DFT results

wolframite-type NiMoO4 in P2/c, monoclinic by HSE06 (on a learned potential's structures, which DFT didn't relax again where its forces were small, with any size correction from that potential's own relaxations, and in HSE06's lattice) (remark: here with no correction for the supercell's size) -> O vacancy migration barrier along the lowest-energy path (HSE06) 1.02 eV
chrysoberyl (BeAl2O4), ion: O, by: vacancy, directions: 1 by a search for hops corrected in HSE06 (with a learned potential, which alone relaxed some or all structures) (remark: here with no correction for the supercell's size) -> O vacancy migration barrier along the lowest-energy path (HSE06) 1.77 eV
Ba2InAlO5 in P-6m2, hexagonal, ion: O, by: vacancy, directions: 1 by HSE06 (on a learned potential's structures, which DFT didn't relax again where its forces were small, with any size correction from that potential's own relaxations, and in HSE06's lattice) (remark: here with no correction for the supercell's size) -> O vacancy migration barrier along the lowest-energy path (HSE06) 1.08 eV
Sn5O6 in P21/c by a search for hops corrected in HSE06 (with a learned potential, which alone relaxed some or all structures) (remark: here with no correction for the supercell's size) -> O vacancy migration barrier along the lowest-energy path (HSE06) 0.75 eV